Within DFT-PBE, rhombohedral PtCoSi4 (R-3m) is found to have a crystallographic density Dx of 6.996 g/cc, a mean NN distance of 2.341 Å, a cell length a of 3.909 Å, a unit-cell edge length c of 19.71 Å and a Pt-site bond length averaged over the 8 nearest neighbours of 2.497 Å.
tetragonal TaSbS5 (I4mm) was studied in DFT-r2SCAN, where its crystallographic density Dx equals 3.202 g/cc, its mean NN distance equals 2.359 Å, its cell length a equals 6.131 Å, its unit-cell edge length c equals 12.78 Å and its S-site bond length averaged over the 2 nearest neighbours equals 2.582 Å.